Computed values

Compound; Case; Functional; Remark; log10 k_HPL at 100 °C (k in cm³/molecule/s); log10 k_HPL at 200 °C (k in cm³/molecule/s); log10 k_HPL at 300 °C (k in cm³/molecule/s); log10 k_HPL at 400 °C (k in cm³/molecule/s)
reaction of Ru(cymene)(chd) with CH3 in the gas phase to form Ru(cyclo[C(CH(CH2)(CH3))CHCHC(CH3)CHCH])(chd) + CH4; chd: 1,3-cyclohexadiene, cymene: p-cymene; transition-state theory with Eckart tunneling on ωB97M-V//ωB97X-D3(BJ); not checked against measurements; -19.9; -18.7; -17.8; -17.1
reaction of Sn(CH3)3(NH2) with NH3 to form Sn(CH3)2(NH2)2 and CH4 in the gas phase; -; transition-state theory with Eckart tunneling on CCSD(T)//ωB97X-D3(BJ); "the same calculation in ωB97M-V missed its lab check on rates; its basis overbinds saddles with such heavy atoms, so the barrier is probably too low"; -36.6; -31.8; -28.5; -26.2
gas-phase protolysis MoHCp(CO)3 + CH3OH → MoH(CH3O)(CO)3 + CpH; -; transition-state theory with Eckart tunneling on PBE0-D3(BJ)//ωB97X-D3(BJ) (ωB97X-V for some structures); the same calculation in ωB97M-V missed its lab check on rates; -33.5; -29.4; -26.7; -24.8
gas-phase ligand exchange Ru(CH3)Cp(CO)2 + AlCl3 → Ru(CH3)Cl(CO)2 + AlCpCl2; -; transition-state theory with Eckart tunneling on ωB97M-V//ωB97X-D3(BJ); "not checked against measurements; in ωB97M-V at 300 °C it's limited by the products' separation, so only an upper bound; a lower saddle may exist"; -31.8; -26.6; -23.2; -20.8
the gas-phase protolysis Ta(CH3)3(OH)Cl + H2O → Ta(CH3)3(OH)2 + HCl; -; transition-state theory with Eckart tunneling on r²SCAN-D4//ωB97X-D3(BJ); the same calculation in ωB97M-V missed its lab check on rates; -16.6; -15.9; -15.4; -15.0
the gas-phase protolysis Ta(NH2)Br4 + NH3 → Ta(NH2)2Br3 + HBr; -; transition-state theory with Eckart tunneling on CCSD(T)//ωB97X-D3(BJ); "the same calculation in ωB97M-V missed its lab check on rates; its basis overbinds saddles with such heavy atoms, so the barrier is probably too low"; -18.6; -17.6; -16.9; -16.4
gas-phase reaction Ru(C2H5)Cp(CO)2 + Si(NH2)(OSiH3)3 → Ru(NHSi(OSiH3)3)Cp(CO)2 + C2H6; "second reactant: a molecular model of an amino group on oxide; surface modeled: silicon oxynitride"; transition-state theory with Eckart tunneling on PBE0-D3(BJ)//ωB97X-D3(BJ); not checked against measurements; -45.2; -39.3; -35.5; -32.8
abstraction reaction Zn(CH3)2 + Cl → Zn(CH2)(CH3) + HCl in the gas phase; -; transition-state theory with Eckart tunneling on CCSD(T)//ωB97X-D3(BJ); "this method's rates of abstraction were about tenfold off measurements; overstated, as the saddle lies below the reactants; the pair may be trapped as a complex; its basis overbinds saddles with such heavy atoms, so the barrier is probably too low"; -9.6; -9.8; -9.9; -9.9